Calculated properties

Task: estimate the r2SCAN meta-GGA result for LaSnS3 (space group Pnma).
Answer: resistivity–mean free path product along the worst axis 78.5 ×10⁻¹⁶ Ω m²

Task: estimate the r2SCAN meta-GGA result for Ti3RhN (space group Cmcm).
Answer: resistivity–mean free path product along the worst axis 43.0 ×10⁻¹⁶ Ω m²

Q: What does r2SCAN meta-GGA give for Ca3HfPd4 (space group P4/mmm)?
A: The resistivity–mean free path product along the worst axis is 27.9 ×10⁻¹⁶ Ω m².

Q: What does r2SCAN meta-GGA give for ScMg8 (space group I4/mmm)?
A: The resistivity–mean free path product along the worst axis is 17.0 ×10⁻¹⁶ Ω m².

Task: estimate the r2SCAN meta-GGA result for Sr2Ga3Si (space group Fmmm).
Answer: resistivity–mean free path product along the worst axis 54.0 ×10⁻¹⁶ Ω m²

Task: estimate the r2SCAN meta-GGA result for BaAuZn (space group P-6m2).
Answer: resistivity–mean free path product along the worst axis 15.9 ×10⁻¹⁶ Ω m²

Task: estimate the r2SCAN meta-GGA result for Sc2Pt4GaAl (space group P-3m1).
Answer: resistivity–mean free path product along the worst axis 17.8 ×10⁻¹⁶ Ω m²

Q: What does r2SCAN meta-GGA give for Pd4AlGe (space group Pmc21)?
A: The resistivity–mean free path product along the worst axis is 38.5 ×10⁻¹⁶ Ω m².